First-principles data

Q: What does HSE give for the point defect Co_Ge in tetragonal germania (charge -2, spin 3/2, about D2h symmetry, nucleus: Ge with 6 O at 1.81 to 1.96 Å, 3.4 Å from the atom with the most spin, mean of 4 alike)?
A: The ⁷³Ge quadrupolar coupling constant is -13.0 MHz, the EFG asymmetry parameter η is 0.64, the Voronoi spin population of the atom is 0.002 electrons, the Ns↑ − Ns↓ in the atom's PAW sphere is 0.001 electrons and the p contribution to the site's PAW-sphere spin magnetisation is 0.001 electrons.